Calculated properties

| compound | case | functional | remark | energy of the heaped or upright form less the flat-lying form [eV] |
|---|---|---|---|---|
| 2-atom Pt cluster on the bare TiN(100) surface | unreacted with the surface | RPBE | the same calculation in r2SCAN+rVV10 missed its lab check | 0.27 |